Relaxed structures from a DFT study of these cases:
- N on Si's site with added H near the interface of Si3N4 on Si(001)
- N on Si's site near the interface of Si3N4 on Si(001)

They can include metastable forms and reference structures, such as a clean host or a free molecule. Learned potentials proposed many of the starting structures, and made any amorphous part.

A periodic cell (H18N73Si162, charge -2, net moment 1 μB), relaxed in r2SCAN:
253
Lattice="11.5491 0 0 0 11.5491 0 0.5542 0.4135 28.1478" pbc="T T T"
N 6.842 3.522 0.033
Si 6.565 8.94 0.018
N 11.391 5.038 0.102
N 6.554 10.626 0.118
H 0.067 6.011 0.273
N 4.023 3.967 0.439
N 4.151 0.232 0.552
Si 9.716 0.443 0.79
Si 9.751 8.454 0.917
Si 9.916 4.543 0.989
Si 2.47 3.477 1.132
Si 5.618 3.798 1.21
Si 2.544 11.524 1.22
Si 2.831 7.707 1.349
Si 5.637 11.405 1.398
Si 5.232 7.82 1.55
Si 9.972 2.342 2.231
Si 2.131 5.649 2.375
Si 9.782 6.371 2.39
Si 5.891 5.789 2.53
Si 9.66 10.165 2.473
Si 5.985 1.903 2.575
Si 2.181 9.63 2.58
Si 2.273 1.804 2.694
Si 5.728 9.666 2.929
Si 8.036 2.122 3.739
Si 0.188 6.012 3.739
Si 0.211 2.108 3.806
Si 7.889 6.009 3.8
Si 0.118 9.839 3.788
Si 3.978 5.735 3.919
Si 7.847 9.801 3.957
Si 4.147 1.892 4.064
Si 3.86 9.696 4.235
Si 0.186 0.177 5.223
Si 7.914 0.218 5.248
Si 7.95 4.026 5.155
Si 0.198 4.051 5.155
Si 0.187 7.88 5.183
Si 4.065 3.88 5.329
Si 7.869 7.842 5.276
Si 3.97 7.661 5.353
Si 4.022 0.081 5.512
Si 9.831 0.118 6.639
Si 2.089 3.964 6.61
Si 6.036 3.966 6.602
Si 9.847 3.977 6.577
Si 9.829 7.797 6.601
Si 2.038 0.141 6.725
Si 6.03 0.128 6.715
Si 2.046 7.786 6.661
Si 5.952 7.775 6.653
Si 2.076 2.081 8.043
Si 6 2.081 8.033
Si 9.837 2.061 8.002
Si 2.091 5.862 8.011
Si 5.997 5.853 8.019
Si 9.848 5.872 7.989
Si 2.097 9.707 8.025
Si 5.991 9.7 8.022
Si 9.833 9.706 8.005
Si 7.915 2.047 9.401
Si 0.189 2.055 9.427
Si 4.042 2.066 9.375
Si 0.204 5.845 9.399
Si 7.929 5.842 9.374
Si 4.038 5.869 9.362
Si 0.203 9.671 9.411
Si 4.045 9.701 9.372
Si 7.904 9.666 9.392
Si 0.229 11.627 10.725
Si 4.047 11.643 10.695
Si 7.879 11.627 10.712
Si 0.23 3.97 10.819
Si 4.032 3.976 10.775
Si 7.945 3.96 10.808
Si 0.23 7.734 10.802
Si 7.903 7.73 10.772
Si 4.046 7.766 10.768
Si 9.827 11.615 12.017
Si 5.968 3.954 12.122
Si 9.83 7.729 12.128
Si 2.165 11.617 12.101
Si 5.941 11.58 12.088
Si 2.151 3.962 12.226
Si 9.885 3.966 12.197
Si 2.16 7.746 12.21
Si 5.966 7.695 12.152
Si 9.919 1.944 13.411
Si 5.93 1.988 13.399
Si 9.868 9.71 13.37
Si 2.193 1.968 13.5
Si 5.955 9.629 13.475
Si 2.132 9.718 13.511
Si 5.916 5.793 13.625
Si 9.863 5.885 13.618
Si 2.196 5.852 13.702
Si 7.924 1.941 14.594
Si 7.965 9.647 14.716
Si 11.816 1.944 14.836
Si 11.708 9.969 14.772
Si 4.097 1.956 14.894
Si 7.874 5.777 14.944
Si 4.054 9.578 14.9
Si 11.788 6.049 15.038
Si 4.093 5.726 15.237
Si 8.013 11.633 15.961
Si 7.862 3.693 16.11
Si 11.658 3.914 16.056
Si 7.944 7.786 16.174
Si 4.23 11.532 16.175
Si 11.813 8.18 16.263
Si 4.225 7.784 16.54
Si 3.973 3.602 16.632
Si 11.848 0.728 16.897
Si 9.781 3.19 17.335
N 1.499 8.87 17.268
N 3.052 11.478 17.343
Si 9.81 8.239 17.437
H 9.596 9.736 17.357
Si 6.215 11.593 17.412
Si 9.618 0.715 17.496
Si 1.692 10.572 17.529
Si 6.216 8.41 17.582
Si 6.174 3.136 17.672
Si 1.653 3.319 17.696
H 0.802 6.857 18.083
N 3.532 7.463 18.129
N 6.309 10.048 18.223
N 0.9 1.811 18.288
N 6.343 1.477 18.482
Si 1.893 7.761 18.662
N 9.808 4.081 18.895
N 1.349 4.529 18.921
N 6.678 4.267 18.955
N 6.111 7.333 18.951
H 6.998 10.048 18.988
N 4.12 5.132 19.396
Si 4.538 6.828 19.374
H 6.941 7.024 19.436
Si 9.839 11.128 19.594
Si 8.242 4.067 19.689
Si 9.768 8.684 19.732
Si 11.356 4.337 19.752
N 11.059 9.85 19.821
Si 1.172 10.337 19.753
Si 0.554 1.443 20.003
N 2.23 9.068 19.957
Si 2.487 5.15 20.068
Si 6.44 1.681 20.221
Si 5.394 4.301 20.181
N 1.851 6.712 20.22
N 8.624 10.036 20.187
N 10.506 0.875 20.438
H 9.849 1.646 20.53
N 7.847 2.614 20.653
N 5.124 2.715 20.688
N 0.417 2.983 20.654
N 1.511 11.712 20.796
H 3.897 10.274 20.89
N 8.38 5.05 21.12
N 4.234 7.261 21.114
N 9.141 7.735 21.053
Si 2.629 7.923 21.144
H 5.969 8.61 21.203
N 10.986 5.174 21.277
N 6.014 0.599 21.536
N 2.942 4.622 21.72
N 5.73 5.111 21.69
H 6.519 5.744 21.689
Si 9.576 6.161 21.712
Si 8.225 9.19 21.653
N 6.508 9.223 21.816
N 3.933 10.545 21.878
Si 8.276 3.601 22.023
Si 11.228 3.57 22.037
Si 4.89 1.843 22.146
Si 4.238 5.825 22.148
Si 2.601 11.65 22.16
N 3.168 1.726 22.319
Si 5.639 10.631 22.293
N 9.78 2.861 22.431
H 11.419 8.815 22.359
Si 2.479 3.268 22.728
N 2.296 8.247 22.774
H 10.967 11.649 22.781
N 11.212 7.993 22.917
N 0.816 3.132 23.197
N 8.898 9.542 23.262
N 9.29 6.4 23.459
N 7.949 3.81 23.745
Si 1.093 7.516 23.696
N 2.07 10.974 23.728
N 5.428 2.073 23.813
Si 9.781 8.086 23.811
N 10.857 11.551 23.793
N 8.213 0.974 23.873
Si 9.101 2.444 23.928
N 4.186 6.066 23.881
N 1.353 5.894 24.018
N 6.016 10.881 24.005
Si 2.631 9.35 24.059
H 4.363 7.953 24.175
Si 9.202 11.096 24.173
N 3.088 3.635 24.287
Si 6.573 0.924 24.444
H 0.564 5.417 24.442
Si 8.368 5.323 24.499
N 4.236 8.895 24.545
Si 2.8 5.297 24.7
Si 0.781 11.603 24.73
Si 11.992 2.815 24.809
N 7.028 6.318 24.886
Si 4.431 2.857 25.022
Si 5.456 5.706 24.979
N 10.289 2.541 25.082
N 1.388 8.525 25.093
Si 5.483 9.802 25.231
N 1.28 1.545 25.515
N 10.113 8.419 25.518
N 5.204 4.199 25.755
N 11.941 4.161 25.87
N 8.809 10.852 25.859
N 9.095 4.887 26.036
Si 11.698 9.06 26.149
N 11.913 10.745 26.102
N 6.568 1.028 26.196
N 3.911 1.779 26.286
Si 10.318 3.754 26.252
N 6.979 8.848 26.277
Si 8.828 9.232 26.331
Si 6.755 7.092 26.438
N 2.79 5.389 26.458
N 5.162 6.576 26.549
N 4.716 10.597 26.5
Si 2.293 1.75 26.918
H 3.954 10.09 26.929
Si 5.015 0.661 26.97
Si 4.42 5.109 27.043
Si 7.992 11.942 27.03
Si 1.406 4.617 27.139
H 10.318 3.274 27.635
Si 8.562 5.081 27.695
N 7.76 6.578 27.696
Si 12.005 11.073 27.783
N 9.025 1.328 27.912
N 2.045 3.216 27.918
N 11.628 9.237 27.949
N 8.856 8.99 28.041
N 2.035 11.906 27.973
H 7.744 2.97 28.131
H 8.362 7.305 28.073
H 2.994 8.284 28.066

A periodic cell (H18N73Si162, net moment 1 μB), relaxed in r2SCAN:
253
Lattice="11.5491 0 0 0 11.5491 0 0.5542 0.4135 28.1478" pbc="T T T"
N 6.841 3.54 0.017
Si 6.553 8.963 0.041
N 11.378 5.057 0.105
N 6.539 10.65 0.122
H 0.062 6.027 0.282
N 4.02 3.964 0.45
N 4.141 0.248 0.57
Si 9.699 0.455 0.813
Si 9.902 4.562 0.984
Si 9.717 8.469 0.951
Si 2.466 3.481 1.143
Si 5.622 3.802 1.205
Si 2.534 11.529 1.234
Si 2.819 7.71 1.333
Si 5.627 11.417 1.411
Si 5.216 7.822 1.546
Si 9.962 2.356 2.226
Si 2.123 5.653 2.359
Si 9.761 6.382 2.389
Si 5.883 5.792 2.518
Si 9.633 10.176 2.497
Si 5.986 1.909 2.571
Si 2.168 9.622 2.577
Si 2.267 1.805 2.698
Si 5.714 9.663 2.93
Si 8.034 2.116 3.727
Si 0.18 6.014 3.713
Si 0.203 2.103 3.792
Si 7.873 6.005 3.788
Si 0.105 9.826 3.781
Si 3.97 5.728 3.903
Si 7.824 9.788 3.967
Si 4.146 1.884 4.056
Si 3.846 9.678 4.235
Si 7.942 4.02 5.127
Si 0.198 4.053 5.116
Si 0.18 0.168 5.199
Si 7.903 0.212 5.233
Si 0.175 7.863 5.171
Si 4.061 3.871 5.309
Si 3.962 7.639 5.349
Si 7.852 7.821 5.276
Si 4.018 11.617 5.499
Si 9.85 3.974 6.52
Si 9.826 0.101 6.605
Si 6.037 3.945 6.57
Si 2.079 3.952 6.574
Si 2.033 7.757 6.647
Si 9.817 7.767 6.587
Si 2.028 0.125 6.699
Si 6.027 0.108 6.699
Si 5.94 7.737 6.657
Si 9.848 2.066 7.923
Si 2.064 2.07 8
Si 6.004 2.066 8
Si 2.078 5.827 7.994
Si 5.992 5.798 8.015
Si 9.838 5.831 7.966
Si 2.088 9.686 7.992
Si 5.991 9.676 8
Si 9.828 9.686 7.965
Si 4.033 2.05 9.315
Si 7.953 2.051 9.322
Si 4.024 5.793 9.342
Si 4.038 9.672 9.329
Si 11.718 2.043 9.368
Si 0.188 5.794 9.378
Si 7.932 5.771 9.366
Si 0.19 9.643 9.369
Si 7.914 9.638 9.359
Si 4.046 11.636 10.617
Si 7.941 11.648 10.608
Si 11.752 11.618 10.649
Si 0.218 7.697 10.749
Si 4.072 7.715 10.691
Si 7.931 7.678 10.716
Si 3.989 3.9 10.78
Si 7.94 3.882 10.822
Si 11.745 3.914 10.807
Si 5.999 11.667 11.915
Si 2.137 11.624 11.988
Si 9.838 11.579 11.989
Si 5.932 3.883 12.113
Si 2.176 7.654 12.093
Si 5.996 7.666 12.066
Si 9.84 7.652 12.105
Si 2.084 3.84 12.243
Si 9.886 3.868 12.232
Si 6.16 9.725 13.177
Si 9.873 9.65 13.318
Si 2.209 9.681 13.267
Si 5.837 1.924 13.425
Si 9.891 1.832 13.475
Si 5.95 5.759 13.547
Si 2.047 1.822 13.577
Si 2.183 5.784 13.614
Si 9.865 5.809 13.618
Si 4.248 9.788 14.416
Si 7.845 1.899 14.58
Si 11.827 9.634 14.557
Si 7.974 9.67 14.673
Si 7.868 5.752 14.928
Si 3.95 1.88 14.967
Si 11.823 5.86 15.008
Si 11.706 1.621 15.056
Si 4.098 5.716 15.075
Si 4.35 7.994 15.815
Si 7.996 11.628 15.983
Si 7.865 3.659 16.091
Si 11.721 3.725 16.123
Si 7.905 7.795 16.126
Si 0.394 8.002 16.198
Si 4.071 11.359 16.154
N 11.575 0.467 16.495
Si 3.974 3.66 16.605
Si 2.601 8.79 17.041
H 9.688 9.782 17.135
N 2.661 10.664 17.064
Si 9.919 0.682 17.259
Si 9.798 3.163 17.319
Si 9.843 8.295 17.311
Si 6.048 8.437 17.434
Si 6.117 11.579 17.423
Si 6.156 3.158 17.65
Si 1.33 11.659 17.725
Si 1.771 3.333 17.785
N 6.142 10.015 18.212
N 2.975 7.67 18.388
N 6.278 1.489 18.468
N 1.531 1.702 18.53
H 6.402 6.482 18.67
N 5.81 7.309 18.726
H 11.782 7.456 18.665
N 9.765 4.062 18.878
N 6.612 4.329 18.924
N 1.302 4.618 18.941
H 6.844 9.958 18.964
Si 4.267 6.941 19.35
Si 1.524 7.638 19.321
N 3.994 5.22 19.401
Si 9.871 11.168 19.45
Si 9.71 8.718 19.64
Si 8.188 4.101 19.671
N 11.018 9.852 19.657
Si 11.294 4.35 19.754
Si 1.058 10.418 19.834
Si 0.682 1.457 20.107
N 8.616 10.107 20.085
Si 6.384 1.718 20.218
Si 5.315 4.362 20.16
Si 2.426 5.107 20.208
N 10.563 0.915 20.287
N 1.9 9.053 20.278
H 9.925 1.693 20.43
N 7.794 2.653 20.619
N 1.756 6.624 20.642
N 5.07 2.762 20.677
N 0.413 3.019 20.651
H 3.931 10.402 20.897
N 9.153 7.792 20.996
N 1.458 11.683 20.974
N 8.349 5.084 21.087
N 4.188 7.317 21.135
H 6 8.662 21.16
N 10.929 5.184 21.265
Si 2.627 7.974 21.402
N 5.961 0.63 21.523
N 5.719 5.173 21.639
H 6.49 5.828 21.583
Si 8.25 9.263 21.602
Si 9.533 6.206 21.683
N 2.993 4.559 21.771
N 6.534 9.281 21.771
N 3.93 10.521 21.912
Si 8.255 3.632 21.998
Si 11.202 3.591 22.045
Si 4.863 1.877 22.158
Si 4.245 5.84 22.178
Si 5.645 10.653 22.314
Si 2.607 11.611 22.29
N 3.149 1.708 22.36
N 9.752 2.856 22.387
H 11.497 8.889 22.473
Si 2.47 3.245 22.793
H 11.003 11.636 22.806
N 11.249 8.045 22.978
N 2.349 8.243 22.998
N 0.793 3.141 23.201
N 8.917 9.596 23.216
N 9.262 6.462 23.422
N 7.948 3.857 23.713
N 5.417 2.097 23.819
Si 1.078 7.527 23.829
Si 9.778 8.137 23.808
N 10.863 11.568 23.815
N 8.198 1.004 23.863
Si 9.08 2.475 23.907
N 4.187 6.054 23.897
N 2.089 10.953 23.851
N 6.019 10.894 24.018
N 1.342 5.891 24.052
H 4.391 7.977 24.227
Si 9.195 11.131 24.172
N 3.062 3.629 24.339
Si 2.639 9.341 24.276
Si 6.564 0.947 24.456
H 0.569 5.396 24.489
Si 8.36 5.372 24.482
Si 2.796 5.299 24.732
N 4.264 8.89 24.657
Si 11.973 2.825 24.824
Si 0.76 11.612 24.791
N 7.016 6.351 24.884
Si 5.458 5.712 25.003
N 10.267 2.576 25.059
Si 4.426 2.865 25.052
N 1.373 8.508 25.246
Si 5.522 9.82 25.282
N 1.257 1.559 25.539
N 10.078 8.447 25.526
N 5.203 4.207 25.771
N 8.779 10.876 25.849
N 11.929 4.167 25.885
N 9.088 4.929 26.012
N 6.558 1.061 26.203
Si 10.295 3.782 26.242
Si 11.648 9.079 26.227
N 11.856 10.764 26.151
N 3.898 1.79 26.305
N 6.963 8.876 26.282
Si 8.801 9.262 26.342
Si 6.746 7.115 26.446
N 2.786 5.4 26.48
N 4.719 10.629 26.518
N 5.162 6.579 26.565
Si 2.279 1.763 26.941
Si 7.98 0.417 27.037
Si 5.01 0.686 26.994
H 4.011 10.09 26.998
Si 4.417 5.116 27.063
Si 1.396 4.628 27.156
H 10.255 3.282 27.615
Si 8.556 5.106 27.683
N 7.759 6.605 27.694
Si 11.984 11.092 27.831
N 9.025 1.337 27.915
N 2.032 3.227 27.933
H 2.985 8.294 28.05
N 11.602 9.253 28.004
N 2.02 11.915 27.99
H 7.746 2.99 28.114
H 8.362 7.329 28.074
N 8.838 9.019 28.051

A periodic cell (H18N73Si162, charge +1), relaxed in r2SCAN:
253
Lattice="11.5491 0 0 0 11.5491 0 0.5542 0.4135 28.1478" pbc="T T T"
N 6.841 3.533 0.026
Si 6.552 8.956 0.044
N 11.382 5.047 0.101
N 6.541 10.644 0.125
H 0.066 6.019 0.271
N 4.021 3.962 0.452
N 4.144 0.242 0.574
Si 9.7 0.452 0.813
Si 9.906 4.558 0.984
Si 9.714 8.463 0.954
Si 2.467 3.479 1.144
Si 5.621 3.803 1.21
Si 2.537 11.53 1.241
Si 2.819 7.717 1.341
Si 5.631 11.417 1.415
Si 5.215 7.826 1.555
Si 9.96 2.361 2.232
Si 2.124 5.66 2.363
Si 9.762 6.382 2.389
Si 5.883 5.797 2.523
Si 9.631 10.18 2.496
Si 5.984 1.917 2.581
Si 2.17 9.63 2.587
Si 2.27 1.813 2.708
Si 5.716 9.67 2.937
Si 8.029 2.14 3.743
Si 0.181 6.03 3.716
Si 0.204 2.123 3.798
Si 7.873 6.022 3.794
Si 0.103 9.845 3.783
Si 3.97 5.746 3.909
Si 7.825 9.808 3.973
Si 4.148 1.909 4.072
Si 3.849 9.699 4.241
Si 0.197 4.078 5.125
Si 7.937 4.051 5.148
Si 0.179 0.188 5.202
Si 7.902 0.234 5.241
Si 0.174 7.884 5.171
Si 4.064 3.903 5.33
Si 7.853 7.842 5.281
Si 3.962 7.661 5.354
Si 4.019 0.09 5.508
Si 9.851 4.011 6.534
Si 9.826 0.13 6.611
Si 2.077 3.988 6.587
Si 6.034 4 6.609
Si 2.031 7.788 6.648
Si 9.818 7.798 6.59
Si 6.026 0.14 6.711
Si 2.027 0.152 6.704
Si 5.94 7.772 6.661
Si 9.847 2.098 7.925
Si 2.062 2.101 8.002
Si 6.001 2.102 8.011
Si 2.073 5.871 8.008
Si 9.841 5.875 7.982
Si 2.086 9.714 7.996
Si 5.991 9.705 8.008
Si 9.829 9.717 7.97
Si 5.988 5.871 8.065
Si 4.026 2.09 9.32
Si 7.955 2.092 9.325
Si 4.035 9.706 9.335
Si 11.717 2.082 9.369
Si 7.95 5.847 9.403
Si 0.189 5.854 9.399
Si 3.997 5.874 9.386
Si 0.19 9.682 9.376
Si 7.915 9.675 9.364
Si 4.044 11.668 10.611
Si 7.936 11.683 10.602
Si 11.752 11.659 10.648
Si 7.935 3.931 10.814
Si 3.994 3.952 10.773
Si 11.749 3.961 10.799
Si 0.219 7.76 10.786
Si 4.029 7.799 10.767
Si 7.961 7.757 10.778
Si 5.995 11.692 11.905
Si 9.833 11.624 11.978
Si 2.138 11.673 11.982
Si 5.932 3.911 12.108
Si 5.992 7.688 12.082
Si 2.094 3.926 12.223
Si 9.882 3.949 12.208
Si 2.118 7.794 12.211
Si 9.886 7.771 12.197
Si 6.136 9.748 13.165
Si 5.832 1.945 13.41
Si 9.859 1.903 13.411
Si 9.907 9.797 13.447
Si 2.108 9.856 13.439
Si 2.093 1.9 13.515
Si 2.19 5.847 13.626
Si 5.956 5.768 13.557
Si 9.864 5.864 13.625
Si 4.239 9.811 14.424
Si 7.839 1.902 14.559
Si 7.931 9.664 14.669
Si 11.718 1.694 14.897
Si 7.876 5.739 14.94
Si 11.755 10.076 14.94
Si 3.957 1.887 14.964
Si 11.823 5.923 14.992
Si 4.106 5.719 15.083
Si 4.372 7.993 15.801
Si 7.947 11.615 15.949
Si 7.883 3.625 16.095
Si 11.733 3.737 16.107
Si 7.903 7.784 16.121
Si 0.394 8.092 16.243
Si 4.106 11.362 16.159
N 11.624 11.69 16.167
Si 3.991 3.645 16.61
Si 2.641 8.745 17.061
N 2.721 10.622 17.076
Si 9.916 0.544 17.157
H 9.629 9.747 17.177
Si 9.841 3.086 17.287
Si 9.829 8.258 17.334
Si 6.056 8.424 17.441
Si 6.122 11.569 17.441
Si 6.172 3.131 17.658
Si 1.774 3.293 17.748
Si 1.366 11.548 17.698
N 6.153 10.002 18.216
N 1.411 1.621 18.415
N 2.99 7.618 18.386
N 6.292 1.467 18.476
H 11.796 7.375 18.649
H 6.429 6.471 18.675
N 5.819 7.285 18.72
N 9.787 3.966 18.855
N 6.633 4.296 18.924
N 1.322 4.548 18.933
H 6.848 9.942 18.974
Si 1.532 7.575 19.312
N 4.014 5.177 19.391
Si 4.284 6.898 19.353
Si 9.869 11.1 19.422
N 11.017 9.795 19.647
Si 8.208 4.045 19.665
Si 11.307 4.288 19.745
Si 9.701 8.663 19.651
Si 1.056 10.348 19.831
Si 0.637 1.4 20.067
N 8.611 10.057 20.068
N 10.525 0.868 20.236
Si 6.391 1.684 20.23
Si 5.336 4.328 20.162
Si 2.448 5.054 20.201
N 1.902 8.993 20.267
H 9.884 1.62 20.475
N 7.805 2.609 20.619
N 0.42 2.953 20.637
N 1.768 6.566 20.633
N 5.079 2.731 20.677
H 3.943 10.373 20.879
N 1.458 11.646 20.923
N 9.148 7.748 21.001
N 8.373 5.038 21.071
N 4.196 7.276 21.129
N 10.943 5.13 21.247
H 5.994 8.626 21.165
Si 2.631 7.921 21.4
N 5.961 0.595 21.524
N 5.737 5.144 21.635
H 6.503 5.804 21.581
Si 8.245 9.226 21.608
Si 9.548 6.162 21.684
N 3.011 4.515 21.764
N 6.531 9.251 21.767
N 3.926 10.489 21.894
Si 11.212 3.538 22.035
Si 8.268 3.594 21.996
Si 4.864 1.845 22.16
Si 4.258 5.8 22.179
N 3.148 1.672 22.345
Si 5.64 10.62 22.318
Si 2.604 11.579 22.269
N 9.761 2.806 22.38
H 11.501 8.871 22.491
Si 2.478 3.209 22.793
H 11.004 11.593 22.806
N 11.249 8.012 22.971
N 2.348 8.21 22.99
N 0.8 3.107 23.194
N 8.919 9.566 23.211
N 9.274 6.424 23.419
N 7.963 3.827 23.706
N 5.417 2.072 23.815
Si 1.079 7.496 23.828
Si 9.781 8.105 23.81
N 2.079 10.924 23.827
N 10.862 11.54 23.815
N 8.198 0.976 23.859
Si 9.088 2.441 23.908
N 4.194 6.026 23.891
N 1.347 5.86 24.04
N 6.015 10.868 24.017
H 4.388 7.954 24.232
Si 9.195 11.104 24.174
N 3.068 3.602 24.334
Si 2.636 9.316 24.266
Si 6.564 0.921 24.455
Si 8.366 5.341 24.483
H 0.577 5.365 24.484
Si 2.801 5.272 24.727
N 4.261 8.872 24.65
Si 11.979 2.803 24.823
Si 0.765 11.591 24.788
N 7.024 6.329 24.878
Si 5.466 5.69 25.001
N 10.273 2.552 25.059
Si 4.432 2.842 25.055
N 1.37 8.485 25.238
Si 5.519 9.798 25.287
N 1.266 1.538 25.535
N 10.078 8.428 25.525
N 5.207 4.187 25.769
N 8.783 10.857 25.85
N 11.933 4.147 25.88
N 9.089 4.901 26.014
N 6.559 1.04 26.199
Si 10.3 3.758 26.244
Si 11.65 9.061 26.228
N 11.871 10.744 26.15
N 3.902 1.772 26.306
N 6.962 8.86 26.281
Si 8.801 9.244 26.344
Si 6.75 7.098 26.442
N 2.789 5.382 26.472
N 4.717 10.61 26.522
N 5.166 6.562 26.555
Si 2.284 1.749 26.943
Si 7.983 0.404 27.037
Si 5.012 0.668 26.997
H 4.006 10.075 27.002
Si 4.419 5.102 27.06
Si 1.398 4.614 27.152
H 10.271 3.267 27.62
Si 8.559 5.092 27.684
N 7.764 6.591 27.69
Si 11.988 11.081 27.831
N 9.028 1.329 27.91
N 2.037 3.217 27.933
N 11.599 9.242 28.005
N 2.023 11.907 27.997
H 7.742 2.981 28.124
H 8.361 7.318 28.075
H 2.985 8.305 28.058
N 8.836 9.008 28.053
